WC run on monoclinic O6 Si2 Sn1 (C2, No. 5) finished: directional harmonic mean hole mass ⟨1/mh*⟩⁻¹ = 2.801 m0
LDA run on InP (indium phosphide) (remark: doubtful: the gap is so narrow that the bands may be inverted) finished: directional harmonic mean hole mass ⟨1/mh*⟩⁻¹ = 0.052 m0; vs lab value: hole mass = 0.4 m_e (298 K)
PBE run on rhombohedral ordered Ge₀.₁₂₅Si₀.₈₇₅C (R3m, No. 160), biaxially strained by +1.6% in the (0001) plane finished: directional harmonic mean hole mass ⟨1/mh*⟩⁻¹ = 0.642 m0, energy relative to the unstrained structure = 9.247 meV atom⁻¹, mean biaxial stress (tension positive) = 8.377 GPa
r²SCAN+D3(BJ) run on monoclinic SnBr₄ (tin(IV) bromide) (P2₁/c, No. 14), +0.75% [010]/[001] shear strain (remark: doubtful) finished: directional harmonic mean hole mass ⟨1/mh*⟩⁻¹ = 1.431 m0
LDA run on 4H-zinc sulfide finished: directional harmonic mean hole mass ⟨1/mh*⟩⁻¹ = 0.399 m0; vs lab value: ZnS (phase not stated): hole mass = 0.57 m_e (average weighted mass)
PBE run on triclinic Al2 N4 Nb1 O2 Ta1 (P1, No. 1), -2.4% axial strain in the [100] direction (remark: doubtful) finished: directional harmonic mean hole mass ⟨1/mh*⟩⁻¹ = 2.322 m0
RPBE run on Ga6Al2NP7 (Pm) finished: directional harmonic mean hole mass ⟨1/mh*⟩⁻¹ = 0.240 m0
PBEsol run on monoclinic Al12 As1 Bi1 P6 Sb4 (Cm, No. 8) finished: directional harmonic mean hole mass ⟨1/mh*⟩⁻¹ = 0.224 m0
PBEsol run on tetragonal Nb1 O6 Sb1 Sr2 (I4/m, No. 87) finished: directional harmonic mean hole mass ⟨1/mh*⟩⁻¹ = 0.311 m0
PBE run on tetragonal Nb1 O8 Rb3 (I4̄2m, No. 121), biaxially strained by -1.5% in the (100) plane (remark: doubtful) finished: directional harmonic mean hole mass ⟨1/mh*⟩⁻¹ = 4.505 m0
r²SCAN+D3(BJ) run on trigonal Cd1 Hg1 S1 Se1 (P3m1, No. 156) (remark: doubtful: the gap is so narrow that the bands may be inverted) finished: directional harmonic mean hole mass ⟨1/mh*⟩⁻¹ = 0.103 m0
LDA run on orthorhombic Hf2 O8 Ti1 Zr1 (Pmm2, No. 25), pressurized to 3 GPa finished: directional harmonic mean hole mass ⟨1/mh*⟩⁻¹ = 1.591 m0
rev-vdW-DF2 run on SbBN2 (P-3m1) finished: directional harmonic mean hole mass ⟨1/mh*⟩⁻¹ = 0.592 m0
PBEsol run on ZnN2H4Te (P21) (remark: doubtful) finished: directional harmonic mean hole mass ⟨1/mh*⟩⁻¹ = 0.409 m0
r2SCAN run on monoclinic ordered Ga₀.₅Al₀.₅As (Cm, No. 8), biaxially strained by +2% in the (001) plane finished: directional harmonic mean hole mass ⟨1/mh*⟩⁻¹ = 0.219 m0, energy relative to the unstrained structure = 7.651 meV atom⁻¹, mean biaxial stress (tension positive) = 2.676 GPa
PBE+D3(BJ) run on monoclinic ordered WS₁.₇₅Te₀.₂₅ (Cm, No. 8), -1.6% axial strain in the [100] direction finished: directional harmonic mean hole mass ⟨1/mh*⟩⁻¹ = 0.790 m0, energy relative to the unstrained structure = 3.370 meV atom⁻¹, uniaxial stress (tension positive) = -3.605 GPa